DFT results

formula & space group & case & method & remark & result \\
\hline
Ti6AlBSb & P-6 & - & PBE & - & N(E) within ~0.2 eV of E$_F$ 0.658 states/eV per atom \\
Li2RhPtGa4 & R-3m & +1% biaxial strain in the (0001) plane & r²SCAN & - & N(E) within ~0.2 eV of E$_F$ 0.323 states/eV per atom; strain energy per atom 2.043 meV/atom; mean in-plane stress (negative in compression) 2.263 GPa \\
CrB-type zirconium monosilicide & - & - & WC & - & N(E) within ~0.2 eV of E$_F$ 0.292 states/eV per atom; mean magnitude of the group velocity on the Fermi surface 4.867 10⁵ m/s \\
Nb$_4$OSb$_2$ & P$\bar{6}$m2, #187 & - & WC & doubtful & N(E) within ~0.2 eV of E$_F$ 0.323 states/eV per atom \\
MoN$_2$Ti & P3m1, #156 & - & PBE & - & N(E) within ~0.2 eV of E$_F$ 0.443 states/eV per atom; mean magnitude of the group velocity on the Fermi surface 2.468 10⁵ m/s \\
B1 lanthanum monosulfide & - & - & PBE & - & N(E) within ~0.2 eV of E$_F$ 0.579 states/eV per atom; mean magnitude of the group velocity on the Fermi surface 6.894 10⁵ m/s \\
MoS$_2$Te$_2$Ti & P$\bar{6}$m2, #187 & +0.5% biaxial strain in the (0001) plane & rev-vdW-DF2 & - & N(E) within ~0.2 eV of E$_F$ 0.691 states/eV per atom; strain energy per atom 0.321 meV/atom; mean in-plane stress (negative in compression) 0.598 GPa \\
CoCuNi & P3m1, #156 & - & PBE & - & N(E) within ~0.2 eV of E$_F$ 1.121 states/eV per atom; mean magnitude of the group velocity on the Fermi surface 2.909 10⁵ m/s; spin polarisation near the Fermi level -69.03 %; max. atomic spin moment m$_s$ 1.651 Bohr magnetons \\
NbPdSe$_6$Ta & - & 2D form, on the lattice of PdTaNbS6 & rVV10 & doubtful & N(E) within ~0.2 eV of E$_F$ 0.186 states/eV per atom \\
Cd$_7$Pd & Pmm2, #25 & - & PW91 & - & N(E) within ~0.2 eV of E$_F$ 0.255 states/eV per atom \\
Ni$_2$OTe & P3m1, #156 & - & r²SCAN & - & N(E) within ~0.2 eV of E$_F$ 0.821 states/eV per atom; mean magnitude of the group velocity on the Fermi surface 3.599 10⁵ m/s \\
CrNbO4 & Cmmm & - & PBEsol & - & N(E) within ~0.2 eV of E$_F$ 0.195 states/eV per atom; spin polarisation near the Fermi level 83.41 %; max. atomic spin moment m$_s$ 2.677 Bohr magnetons \\